formula	system	method	remark	Ar kinetic energy after reflection [eV]	final-to-initial energy ratio of scattered Ar [%]
Si(111), with one H on each top Si atom, after 5.2 exchanges per nm² of H for Cl	one impact of a neutral 25 eV Ar atom, incident along the normal, on a line that passes 1.16 Å from Cl 2.0 Å above the top and 1.16 Å from Si 0.1 Å below the top, slab at 0 K	RPBE molecular dynamics	not checked against measurements; one trajectory, not a mean	2.29	9.2